With TPSS, we obtain for Cl<sub>6</sub>NaSr<sub>2</sub>Tl (R3, No. 146) a calculated VBM–CBM gap of 4.7 eV.